Simulation summary

Co₂Pt₂Ni₃Al₇ in No. 123 by HISS -> density of states within about 0.4 eV of the Fermi level 0.238 states/eV per atom
WTiTa₂O₈ in No. 8 by DFT-PBEsol -> density of states within about 0.4 eV of the Fermi level 0.191 states/eV per atom
HfMn₂Al₅ in No. 139 by SOGGA11 -> density of states within about 0.4 eV of the Fermi level 0.450 states/eV per atom, largest spin moment on one atom 2.078 μB
Rh₂ZnPdBi₈ in No. 47 by DFT-PBEsol -> density of states within about 0.4 eV of the Fermi level 0.404 states/eV per atom, energy relative to the I4/mmm order 3.704 meV/atom